TPSS predicts that BaLaBiCl8 [C2] (remark: doubtful: it includes the strain energy of another functional's geometry) has a mixing energy relative to BaLa2Cl8 and BaBi2Cl8 in the C2/m structure of 1.672 meV/atom.